Computed values

formula, space group, system, functional, mean atomic volume [A^3/atom]
C2H6Hg2O6Se2, C2/c, at 6 GPa, rVV10, 11.0